DFT results

B2 NiMn (space group Pm-3m), -1% uniaxial strain along [001] / PBEsol+SOC / electronic DOS in a window of about ±0.2 eV centered on the Fermi energy 0.758 states/eV per atom / largest atomic spin magnetic moment 3.418 Bohr magnetons / magnitude of the largest atomic orbital magnetic moment 0.046 Bohr magnetons